Simulation summary

MgCd$_{2}$Te$_{3}$ (#9) / r2SCAN with spin-orbit coupling / r2SCAN spin splitting at the conduction band minimum 0.000 meV / r2SCAN k-linear spin-splitting coefficient at the CBM 0.03 eV Å / Rashba character of the spin texture around the conduction band minimum in r²SCAN 0.00 % / ΔE$_{valley}$ (VBM, r2SCAN) 0.000 meV